First-principles data

At the r2SCAN + spin-orbit coupling level, rhombohedral BaGeF<sub>6</sub> (space group R-3) shows a SOC-induced valence-band spin splitting of 0.00 meV, a k-linear spin-splitting coefficient of the valence band of 0.00 eV Å, an energy separation of the spin-split conduction bands of 0.00 meV and a spin-splitting parameter α of the conduction band of 0.00 eV Å.

At the r2SCAN + spin-orbit coupling level, triclinic CaUO<sub>2</sub>(SeO<sub>3</sub>)<sub>2</sub> (space group P-1) shows a SOC-induced valence-band spin splitting of 0.00 meV, a k-linear spin-splitting coefficient of the valence band of 0.00 eV Å, an energy separation of the spin-split conduction bands of 0.00 meV and a spin-splitting parameter α of the conduction band of 0.00 eV Å.

At the r2SCAN + spin-orbit coupling level, hexagonal MoTe<sub>2</sub> (space group P6<sub>3</sub>mc) shows a SOC-induced valence-band spin splitting of 0.00 meV and an energy separation of the spin-split conduction bands of 4 meV.

According to r2SCAN + spin-orbit coupling, rhombohedral Li<sub>2</sub>LaIO<sub>6</sub> (space group R-3) has a SOC-induced valence-band spin splitting of 0.00 meV, a k-linear spin-splitting coefficient of the valence band of 0.00 eV Å, an energy separation of the spin-split conduction bands of 0.00 meV and a spin-splitting parameter α of the conduction band of 0.00 eV Å.